Simulation summary

Q: What does HSE06 hybrid DFT give for Zr replacing Si neighboring interstitial Li in α-quartz SiO$_{2}$ in P3$_{2}$21 (remark: the host may rearrange around Zr_Si–Li_i(-1); shallow levels aren't counted)?
A: The q$_{min}$ (most negative stable charge) is -1 e.

Q: What does r2SCAN with HSE06 band edges give for a vacant Ca site in Ca$_{2}$Se$_{3}$O$_{8}$ in P$\bar{1}$ (lattice site 2i, frac. coords [0.26, 0.54, 0.65]) (remark: further charges may be stable)?
A: The (+2/0) thermodynamic transition level above the valence band edge is 0.34 eV, the (+2/0) thermodynamic transition level below the conduction band edge is 4.58 eV, the (−1/−2) thermodynamic transition level above the valence band edge is 2.00 eV and the (−1/−2) thermodynamic transition level below the conduction band edge is 2.92 eV.

Q: What does r2SCAN meta-GGA give for a (001)-oriented surface of ErB2C2 in P4/mbm (top layer half a plane of Er, then B2C2)?
A: The vacuum work function is 3.45 eV.

Task: estimate the r2SCAN with HSE06 band edges result for La replacing Y in hexagonal Y$_{2}$O$_{3}$ in P$\bar{3}$m1.
Answer: number of unpaired electrons in the +1 charge state 1, number of unpaired electrons in the 0 charge state 0.00, number of unpaired electrons in the -1 charge state 1 and number of unpaired electrons in the -2 charge state 0.00